First-principles data

Formula	Space group	Case	Functional	Remark	Formation energy [eV]
K3HfTa2O9	P-3m1	neutral C(i), 45-atom supercell, elemental reference states	r2SCAN-L	doubtful: it includes the strain energy of another functional's geometry	0.68
Cs2Ni3S4	Fmmm	neutral S(i), 36-atom supercell, elemental reference states	mBEEF	doubtful: it includes the strain energy of another functional's geometry	0.59
Nb8Ir	Fmmm	neutral Ir vacancy, 36-atom cell, Nb-rich	r2SCAN+D3(BJ)-ATM	-	3.35
Hf2Zr2Al3	Cmmm	neutral V(Hf), 28-atom supercell, elemental reference states	HSE06 hybrid DFT	doubtful: it includes the strain energy of another functional's geometry	2.55
TiNbW2N4	Amm2	neutral W vacancy (site 2 of 2), 24-atom cell, from the pure elements	HSE06 hybrid DFT	doubtful: it includes the strain energy of another functional's geometry	0.56
MnPd8	I4/mmm	neutral Pd vacancy (next to 2 Mn and 10 Pd), 27-atom cell, Mn-rich	MACE-MPA-0 (machine-learned potential)	-	1.16
CaMg5Se6	C2/m	neutral V(Mg) (site 3 of 3), 36-atom supercell, elemental reference states	r2SCAN meta-GGA	-	5.03
TiIrSi	Pnma	neutral V(Ti), 24-atom supercell, elemental reference states	r2SCAN meta-GGA	-	3.26
Mg4Pt2PdAu	R-3m	neutral Au(Pt), 32-atom supercell, elemental reference states	HSE06 hybrid DFT	doubtful: it includes the strain energy of another functional's geometry	0.78
Cu2Ti3O8	C2/m	neutral V(Ti) (site 2 of 2), 26-atom supercell, elemental reference states	HSE06 hybrid DFT	not the ground state; doubtful: it includes the strain energy of another functional's geometry	16.05
La2RuPd	Fm-3m	neutral Pd(La), 32-atom supercell, elemental reference states	DFT (PBEsol)	-	1.65
Ca4MgAg3	P4/mmm	neutral Ag-on-Mg antisite, 32-atom cell, from the pure elements	r2SCAN+D3(BJ)-ATM	-	-0.71
NaBa4CuC2O10	I-42m	neutral V(C), 36-atom supercell, elemental reference states	r2SCAN+rVV10	-	6.94
Ca3YAu4	Im-3m	neutral O(i), 32-atom supercell, elemental reference states	HSE06 hybrid DFT	doubtful: it includes the strain energy of another functional's geometry	-3.15
Sr2IrN2	I4/mmm	neutral Ir vacancy, 25-atom cell, from the pure elements	DFT (PBEsol)	-	1.91
GdAgCu4	F-43m	neutral Cu vacancy, 24-atom cell, from the pure elements	DFT (PBEsol)	-	1.13